First-principles data

Task: estimate the ωB97M-V//ωB97X-D3(BJ) result for the gas-phase dissociation 1-C4F8⁻ → CF2CFCF2CF2 + F⁻ (parent molecule: octafluoro-1-butene) (remark: not checked against measurements).
Answer: ΔE_diss(0 K) 2.43 eV

Q: What does PBEsol at r2SCAN's lattice give for a nearest-neighbor Y_Hf–C_O pair in monoclinic HfO2 (charge 0, at a 3-fold site of O, C1 symmetry, local vibrational mode: the only one) (remark: its lab check passed, but had no case like this)?
A: The vibrational frequency in the harmonic approximation is 893 cm^-1.

Q: What does PBE0-D3(BJ)/SMD//B3LYP-D4 give for the wet-etch step in which aqueous NH2O⁻ breaks the Si-O bond of the SiO2 cluster model Si(OSiH3)2(OH)-OSiH3 (microsolvated by 3 extra waters, 1 mol/L etchant, associative route) (remark: this method missed its lab check; B3LYP-D4 and ωB97M-V disagree, so the saddle may be misplaced; a lower path may exist)?
A: The Gibbs free energy of activation ΔG‡ at 25 °C for the greatest climb from the reactants or any previously reached minimum is 76.0 kJ mol⁻¹ and the per-bond log10 TST rate (rate in s⁻¹) for 1 M etchant at T = 25 °C is -0.5.

Q: What does DD-RSH-CAM give for the point defect Mg_Si in β-Si3N4 (remark: a further charge may be stable)?
A: The highest stable charge state is 0.00 e and the q_min (lowest stable charge state) is -2 e.

Task: estimate the DFT-r2SCAN result for an O atom (bonded to 2 In and 1 Zn; 3.45 Å from the defect) at interstitial H (charge -1; as H on metal; nearest metals Zn at 1.7 Å, Zn at 1.8 Å, In at 3.1 Å, In at 3.4 Å and Zn at 3.7 Å) in InGaZnO4 (amorphous, low density, 5.24 g/cm³) (remark: not checked against measurements; a learned potential made the glass; the structure isn't a minimum in HSE06; usually not the lowest form at this charge; includes a lasting rearrangement of the glass; without the cell's charged background, about 0.2 eV higher per unit of positive charge; with the core hole its sign may differ).
Answer: initial-state O 1s binding energy relative to the average for oxygen in the defect-free film -0.60 eV and change in the atom's initial-state O 1s binding energy on introducing the defect 0.03 eV

Task: estimate the B3LYP-D4/C-PCM result for aqueous-phase scission of the hafnium–oxygen bond in Hf(OH)3-OHf(OH)3 (a molecular model for HfO2) by HBr (with 3 extra waters treated explicitly, 1 mol L⁻¹ preassembled etchant, metal first coordinates the incoming group) (remark: this method missed its lab check; the metal has fewer neighbors than in many solids, so may react far more easily than its film; the metal may hold too few waters; ωB97M-V's barriers on metals are below measured ones; forms with a further bridge, which can be much lower, were left out).
Answer: increase in Gibbs energy at 25 °C across the pair of points setting the barrier in ωB97M-V 45.7 kJ mol⁻¹

Q: What does PBEsol on r2SCAN+rVV10 geometries give for a shorted metal-ferroelectric-metal structure of Pca2_1 Hf0.5Zr0.5O2(111) with Ru(0001) as top and bottom electrodes (6 cation planes thick, ordered alloy, hcp Ru strained to fit the film, abrupt single-domain model, polarization counted from cubic fluorite, with Y in place of all the outermost cations and 1/2 O removed for each outermost cation at its top interface, at the top electrode) (remark: the same calculation in r2SCAN+rVV10 missed its lab check; includes any change in the interface's bonding)?
A: The n-type SBH difference between polarization states (away from minus toward the electrode) is 0.45 eV.

Task: estimate the optB88-vdW//rev-vdW-DF2 result for *CHCCHCCCHCHO → *CHCCHCCCHCO + *H over Ru(10-11) (remark: not checked against measurements).
Answer: ΔE_rxn (species adsorbed separately) -0.51 eV

Q: What does r2SCAN + T-matrix and Boltzmann transport give for the point defect Mg_Si in Si-I (-2 charge state, 1 × 10²⁰ defects per cm³, excluding phonon scattering by free carriers) (remark: this method missed its lab check on dopants that give free carriers)?
A: The phonon thermal conductivity at 200 K is 134 W/m-K, the phonon thermal conductivity at 400 K is 68.9 W/m-K and the phonon thermal conductivity at 600 K is 47.4 W/m-K.

Q: What does RPBE//rev-vdW-DF2 give for *Rh(CH2CHCH2) → *Rh(CH2CHCH) + *H over Rh(211)?
A: The activation barrier relative to the adsorbed reactant is 0.44 eV.

Q: What does DFT-PBEsol give for the band of the Mo-Cl stretch of Cl bonded to Mo (one mode per cell) at the reacting site after the step N-H* + MoO2Cl2 → N-MoO2Cl* + HCl on saturated AlN(10-10) with one Al–NH2 bond per topmost Al and one N–H bond per topmost N (0.9 nm² per periodic cell) (remark: not checked against measurements; the product may have lower forms; less sure, as it couples to atoms that were held; rough, from few k-points)?
A: The in-plane IR intensity per cell (x + y) is 140 km/mol.

Q: What does r2SCAN-D4//ωB97X-D3(BJ) give for the reaction SnF2(OH)2(g) → SnF(OH)2(g) + F(g) (remark: not checked against measurements)?
A: The BDE at 0 K is 4.61 eV.